r2SCAN+rVV10 run on trigonal Bi8W7Se12S14 [P3] finished: crystallographic density D_x = 7.14 g/cm^3, energy relative to competing phases = 16 meV/atom, cohesive energy per atom = 4.42 eV/atom
r2SCAN+rVV10 run on hexagonal Na2Li6Ir6As7 [P-6] finished: crystallographic density D_x = 8.94 g/cm^3, energy relative to competing phases = 110 meV/atom, cohesive energy per atom = 4.21 eV/atom, DOS at the Fermi level = 0.37 per eV per atom
r2SCAN run on hexagonal LiBaAs [P6_3/mmc] finished: crystallographic density D_x = 4.44 g/cm^3, energy relative to competing phases = -48 meV/atom, cohesive energy per atom = 3.35 eV/atom
r2SCAN run on triclinic Cs4Cd6S9 [P1] finished: crystallographic density D_x = 4.35 g/cm^3, energy relative to competing phases = 32 meV/atom, cohesive energy per atom = 2.87 eV/atom
r2SCAN+rVV10 run on Ba2SiSe4 [Pnma] finished: crystallographic density D_x = 4.97 g/cm^3, energy relative to competing phases = 22 meV/atom, cohesive energy per atom = 4.56 eV/atom [measured: Ba2SiSe4 (monoclinic, P21/m): density = 4.9 g/cm³ (calculated from X-ray cell)]
r2SCAN+rVV10 run on Li6Mg5Ni14Cu4Bi16 [R-3m] finished: crystallographic density D_x = 8.90 g/cm^3, energy relative to competing phases = 66 meV/atom, cohesive energy per atom = 3.35 eV/atom, DOS at the Fermi level = 0.42 per eV per atom
r2SCAN run on trigonal ScZrInB3 [P-3m1] finished: crystallographic density D_x = 5.87 g/cm^3, energy relative to competing phases = 76 meV/atom, cohesive energy per atom = 5.92 eV/atom, DOS at the Fermi level = 0.43 per eV per atom
r2SCAN run on β-Si3N4 [P63/m] finished: crystallographic density D_x = 3.20 g/cm^3, energy relative to competing phases = -500 meV/atom, cohesive energy per atom = 6.02 eV/atom [measured: density = 3.2 g/cm³ (ceramic, hot-pressed, >95% Si3N4); Si3N4 (hexagonal): cohesive energy = 5.93 eV per atom (atomization energy from thermochemical data at 298 K)]
r2SCAN run on Ti2Mo2Tc2Al [R-3m] finished: crystallographic density D_x = 8.07 g/cm^3, energy relative to competing phases = 78 meV/atom, cohesive energy per atom = 5.62 eV/atom, DOS at the Fermi level = 0.80 per eV per atom
r2SCAN run on trigonal PbCd2S3 [P-3m1] finished: crystallographic density D_x = 6.58 g/cm^3, energy relative to competing phases = 64 meV/atom, cohesive energy per atom = 3.00 eV/atom
r2SCAN run on rhombohedral ScZrTi2N4 [R-3m] finished: crystallographic density D_x = 5.67 g/cm^3, energy relative to competing phases = 49 meV/atom, cohesive energy per atom = 6.76 eV/atom, DOS at the Fermi level = 0.35 per eV per atom
r2SCAN run on monoclinic Mg2As2O7 [P2_1/c] finished: crystallographic density D_x = 3.96 g/cm^3, energy relative to competing phases = -4 meV/atom, cohesive energy per atom = 4.69 eV/atom [measured: Mg2As2O7 (thortveitite type, C2/m): density = 4.004 g/cm³ (X-ray density)]
r2SCAN+rVV10 run on cubic Cu4TiTe4 [P-43m] finished: crystallographic density D_x = 6.40 g/cm^3, energy relative to competing phases = 27 meV/atom, cohesive energy per atom = 3.79 eV/atom
r2SCAN run on hexagonal CsZr2Nb14V9Cr12Si6Te2 [P-6m2] finished: crystallographic density D_x = 6.88 g/cm^3, energy relative to competing phases = 159 meV/atom, cohesive energy per atom = 4.99 eV/atom, DOS at the Fermi level = 0.55 per eV per atom
r2SCANh run on CuMg23Cd7GaO32 [Cm] finished: crystallographic density D_x = 4.09 g/cm^3
r2SCAN run on Sc4SnS3 [Pnnm] finished: crystallographic density D_x = 4.14 g/cm^3, energy relative to competing phases = 136 meV/atom, cohesive energy per atom = 5.18 eV/atom, DOS at the Fermi level = 0.47 per eV per atom
r2SCAN run on tetragonal KMgP [P4/nmm] finished: crystallographic density D_x = 2.10 g/cm^3, energy relative to competing phases = -167 meV/atom, cohesive energy per atom = 2.79 eV/atom
r2SCAN run on cubic Au2In2SeF6 [Fd-3m] finished: crystallographic density D_x = 7.43 g/cm^3, energy relative to competing phases = 87 meV/atom, cohesive energy per atom = 3.72 eV/atom
r2SCAN+D4 run on triclinic Li3Bi(C6H4O3N)4·4H2O [P1] finished: crystallographic density D_x = 2.01 g/cm^3
r2SCAN+rVV10 run on orthorhombic AlSbO4 [Pna2_1] finished: crystallographic density D_x = 5.90 g/cm^3, energy relative to competing phases = 25 meV/atom, cohesive energy per atom = 5.35 eV/atom
r2SCAN run on orthorhombic Bi2Si2O7 [Aea2] finished: crystallographic density D_x = 6.12 g/cm^3, energy relative to competing phases = 47 meV/atom, cohesive energy per atom = 5.32 eV/atom
r2SCAN+rVV10 run on triclinic MoZn4In7Sn4Sb15Br [P1] finished: crystallographic density D_x = 5.74 g/cm^3, energy relative to competing phases = 101 meV/atom, cohesive energy per atom = 2.84 eV/atom
r2SCAN+rVV10 run on trigonal NiIrGa3 [P3m1] finished: crystallographic density D_x = 10.43 g/cm^3, energy relative to competing phases = 49 meV/atom, cohesive energy per atom = 4.75 eV/atom, DOS at the Fermi level = 0.36 per eV per atom
r2SCAN run on trigonal NaLiSiB3 [P-3m1] finished: crystallographic density D_x = 1.80 g/cm^3, energy relative to competing phases = 113 meV/atom, cohesive energy per atom = 4.41 eV/atom